First-principles data

[r2SCAN with half a core hole] amorphous InGaZnO4 of low density (5.53 g/cm³), O atom (neighbours In at 2.04 Å (which has 4 O), In at 2.13 Å (5 O), In at 2.16 Å (6 O)), defect-free, quenched sample 7, 1 eV broadening, energy scale calibrated to ZnO's measured peak (remark: not checked against measurements; a learned potential made the glass): σ_peak (O K-edge absorption, 1st of 6 peaks) = 0.85 Mb, O K-edge absorption cross section at the 2nd of 6 peaks = 0.85 Mb, O K-edge XANES intensity at the top of peak 3 of 6 (as a cross section) = 0.74 Mb, cross section at the 4th of 6 maxima in the O K-edge XANES = 0.83 Mb, cross section at the 5th of 6 maxima in the O K-edge XANES = 0.49 Mb, cross section at the 6th of 6 maxima in the O K-edge XANES = 0.52 Mb
[LAK with a full core hole on r2SCAN geometries] amorphous gallium-zinc oxide (2:1 Ga:Zn), O atom (neighbours Ga at 1.81 Å (which has 4 O), Ga at 1.84 Å (4 O), Zn at 2.04 Å (4 O)), defect-free, quenched sample 1, 1 eV broadening, energy scale calibrated to ZnO's measured peak (remark: not checked against measurements; a learned potential made the glass): σ_peak (O K-edge absorption, 1st of 3 peaks) = 1.28 Mb, O K-edge absorption cross section at the 2nd of 3 peaks = 0.57 Mb, O K-edge XANES intensity at the top of peak 3 of 3 (as a cross section) = 0.38 Mb